First-principles data

Cr2ZrO8 (space group Pmn21)
functional: r²SCAN
1D u_rms(Cr) at 0 K: 0.045 Å
1D u_rms(Zr) at 0 K: 0.039 Å
1D u_rms(O) at 0 K: 0.075 Å

LiMnF4 (space group I41md)
functional: r2SCAN+SOC
orbital moment per Mn atom (M ∥ c): -0.004 Bohr magnetons
mL(Mn) with spins along the a direction: -0.014 Bohr magnetons

CaFeRhGe2 (space group I-4m2)
functional: r2SCAN+SOC
Fe orbital magnetic moment (spin quantization axis along [1 0 −0.03]): 0.069 Bohr magnetons
m_orb(Fe) for M ∥ b: 0.067 Bohr magnetons

W2O3(PO4)2 (space group Pnma), Nb_W, 4c site at fractional coordinates (0.2, 0.25, 0.6), growth optimized for forming this defect
functional: r2SCAN with HSE06 band edges
energy of formation for net charge +2 with the electron chemical potential at the VBM: -0.18 eV
energy of formation for net charge 0 with the electron chemical potential at the VBM: 2.16 eV
energy of formation for net charge -1 with the electron chemical potential at the VBM: 3.71 eV

CoSb3 skutterudite
functional: revTPSS
a-axis lattice constant: 8.988 Å
experimental value: a = 9.036 Å (skutterudite)

Lu2ZrO5 (space group Cmcm), Nb on Zr's site, in the growth that favours it most
functional: r2SCAN with HSE06 band edges
defect formation energy E^f for a mid-gap Fermi level: -0.58 eV

Rb6RhF12 (space group P-1)
functional: r2SCAN shifted to the HSE06 gap
theoretical onset energy in excess of the band gap Eg: 0.00 eV
ideal solar cell efficiency for a 0.5 μm thick absorber with direct absorption only: 7.8 %

Y2C (0001) on top of SrMg (100)
functional: r2SCAN+rVV10
ideal work of separation: 1.54 J m⁻²
shortest nearest-neighbor distance across the interface: 3.18 Å